Calculated properties

HfSnS3 (Cmc21, No. 36) by r2SCAN → high-frequency dielectric constant ε∞ (r2SCAN) 9.37
BaHgAsH (P3m1) by HSE06 → cell volume per atom 23.2 Å³ per atom